Simulation summary

N vacancy near the Si₃N₄/polar-GaN interfaces, GaN(0001̄)/a-Si₃N₄, N face, interface 2, 1.4 Å into a-Si₃N₄, site coordinated by 3 Si, Fermi energy at the GaN valence-band edge, vs. N₂ molecules by r²SCAN (remark: one site in one model; not converged with the cell's size; not checked against measurements) => E_form(q = -1) 5.05 eV
oxygen vacancy with 2 incorporated hydrogen atoms near the interface of amorphous Al₂O₃ on amorphous InGaZnO₄, depth in a-InGaZnO₄ = 2.5 Å, relative to interface 2 by HISS (remark: one site in one model; the glass itself may hold the carrier; the passivant doesn't stay bonded at the defect; includes a wider rearrangement of the stack; an unsure charge correction; the same calculation in HSE06 missed its lab check) => (+4/+2) charge transition level above the VBM of amorphous InGaZnO₄ 2.67 eV
carbon at the Σ7 (321)[1̄11] symmetric tilt grain boundary in fcc copper, Γ = 1/0.96 atoms/nm² by r²SCAN (remark: not checked against measurements) => E(solute at its most stable site on either fracture surface) − E(solute on an interstitial site in bulk Cu) -0.74 eV
gas-phase dissociation PhSH → C6H5S (SMILES [S]c1ccccc1) + H, parent molecule: benzenethiol by B2GP-PLYP-D3(BJ)//ωB97X-D3(BJ) (remark: not checked against measurements) => dissociation energy at 0 K 3.37 eV